Simulation summary

## AgCuTi [P3m1]
EAM (force field) results
bulk modulus B: 110 GPa

## TaNbC2 [P4/mmm]
PBEsol results
bulk modulus B: 334 GPa